Simulation summary

Q: What does AM05 give for La1 Pt4 Si1 [Cmmm]?
A: The volume is 17.5 Å3/atom.

Task: estimate the PET-OMat-S (machine-learned potential) result for Mn2 O6 Y1 [P$\bar{3}$1m].
Answer: lowest Γ-point phonon frequency excluding acoustic modes (imaginary reported as negative) 141.4 1/cm